Simulation summary

Calculations on CuAg₂SbTe₄ (space group I4̄2m) (+1% strain applied along the [100] axis) with r²SCAN yield a cell length c of 12.85 Å, a theoretical density of 6.030 g/cc, an average distance from each atom to its closest neighbor of 2.657 Å, a shortest bond length from Cu to its first coordination sphere of 2.580 Å, a distance from Cu to its farthest first-shell neighbor of 2.580 Å and a mean transverse strain ε_trans of -0.408 %.
Calculations on RuLaSrBaO₆ (space group R3) (+3% strain applied along the [112̄0] axis) with HSE06 (remark: not the ground state) yield a cell length c of 14.28 Å, a theoretical density of 6.112 g/cc, an average distance from each atom to its closest neighbor of 2.124 Å, a shortest bond length from Ru to its first coordination sphere of 1.948 Å, a distance from Ru to its farthest first-shell neighbor of 1.967 Å and a mean transverse strain ε_trans of -1.038 %.
With r²SCAN, we obtain for SnGe7C2 (space group I-4m2) (+2% biaxial strain in the (100) plane) a cell length c of 28.12 Å, a theoretical density of 5.503 g/cc, an average distance from each atom to its closest neighbor of 2.271 Å, a shortest bond length from Sn to its first coordination sphere of 2.622 Å, a distance from Sn to its farthest first-shell neighbor of 2.626 Å and a strain along the (100) plane normal of -1.283 %.
With rev-vdW-DF2, we obtain for arsenic mononitride (AsN) (space group C2/m) (remark: doubtful) a cell length c of 8.949 Å.
With r²SCAN, we obtain for ordered Rb₂Se₀.₅Te₀.₅ (space group R3̄m) (-2.4% biaxial strain parallel to (112̄0)) a cell length c of 28.07 Å, a theoretical density of 3.264 g/cc, an average distance from each atom to its closest neighbor of 3.465 Å, a shortest bond length from Se to its first coordination sphere of 3.411 Å, a distance from Se to its farthest first-shell neighbor of 3.571 Å and a strain along the (112̄0) plane normal of 2.340 %.
Calculations on Ti3Pt4 (space group I4/mmm) (+0.8% uniaxial strain along [100]) with r²SCAN yield a cell length c of 19.89 Å, a theoretical density of 13.75 g/cc, an average distance from each atom to its closest neighbor of 2.632 Å, a shortest bond length from Ti to its first coordination sphere of 2.580 Å, a distance from Ti to its farthest first-shell neighbor of 3.372 Å and a mean transverse strain ε_trans of -0.335 %.
With HSE06, we obtain for LiO (space group P42/mnm) (+0.8% uniaxial strain along [100]) a cell length c of 3.398 Å, a theoretical density of 1.965 g/cc, an average distance from each atom to its closest neighbor of 1.694 Å, a shortest bond length from Li to its first coordination sphere of 1.907 Å, a distance from Li to its farthest first-shell neighbor of 1.921 Å and a mean transverse strain ε_trans of -0.365 %. Measurements on unstrained LiO (P63/mmc) find a density of 2.26 g/cm³.
Calculations on HgF2 (space group Pnma) (+3% uniaxial strain along [100]) with HSE06 (remark: doubtful: two programs disagree under PBEsol) yield a cell length c of 7.215 Å and a mean transverse strain ε_trans of -2.710 %.
With r²SCAN, we obtain for AlInO₃ (space group R3m) (-1.2% biaxial strain parallel to (112̄0)) a cell length c of 17.73 Å, a theoretical density of 5.859 g/cc, an average distance from each atom to its closest neighbor of 1.920 Å, a shortest bond length from O to its first coordination sphere of 1.862 Å, a distance from O to its farthest first-shell neighbor of 1.877 Å and a strain along the (112̄0) plane normal of 1.184 %.
Calculations on ordered InPSTe₂.₅Se₀.₅ (space group P1) (+1% strain applied along the [010] axis) with r²SCAN (remark: doubtful: two programs disagree under PBEsol) yield a cell length c of 8.711 Å.
Calculations on BiTi₂ (space group I4/mmm) (+2% biaxial strain parallel to (100)) with r²SCAN yield a cell length c of 14.55 Å, a theoretical density of 8.154 g/cc, an average distance from each atom to its closest neighbor of 2.922 Å, a shortest bond length from Bi to its first coordination sphere of 2.923 Å, a distance from Bi to its farthest first-shell neighbor of 3.006 Å and a strain along the (100) plane normal of -2.796 %.
Calculations on LiNaTeO₄ (space group I4̄) with HSE06 (remark: doubtful: two programs disagree under PBEsol) yield a cell length c of 8.108 Å.
Calculations on GaZn₂CuTe₄ (space group I4̄2m) (-1.6% biaxial strain parallel to (100)) with HSE06 yield a cell length c of 11.96 Å, a theoretical density of 5.761 g/cc, an average distance from each atom to its closest neighbor of 2.610 Å, a shortest bond length from Ga to its first coordination sphere of 2.630 Å, a distance from Ga to its farthest first-shell neighbor of 2.630 Å and a strain along the (100) plane normal of 1.689 %.
Calculations on PbKF₃ (space group Pmmn) with r²SCAN (remark: doubtful: two programs disagree under PBEsol) yield a cell length c of 7.673 Å.
Calculations on BiTaNa₂O₆ (space group R3) (+0.8% biaxial strain parallel to (101̄0)) with r²SCAN yield a cell length c of 13.93 Å, a theoretical density of 7.058 g/cc, an average distance from each atom to its closest neighbor of 2.061 Å, a shortest bond length from Na to its first coordination sphere of 2.327 Å, a distance from Na to its farthest first-shell neighbor of 2.354 Å and a strain along the (101̄0) plane normal of -0.553 %.
Calculations on GeBi4Te7 (space group P-3m1) (-2.4% uniaxial strain along [11-20]) with r2SCAN+rVV10 yield a cell length c of 24.66 Å, a theoretical density of 7.516 g/cc, an average distance from each atom to its closest neighbor of 3.043 Å, a shortest bond length from Te to its first coordination sphere of 2.985 Å, a distance from Te to its farthest first-shell neighbor of 3.260 Å and a mean transverse strain ε_trans of 0.771 %. When unstrained GeBi4Te7 (GeSb4Te7 type, trigonal, P-3m1) is measured, c = 23.925 Å. When unstrained GeBi4Te7 (hexagonal, P-3m1) is measured, the density is 7.61 g/cm³.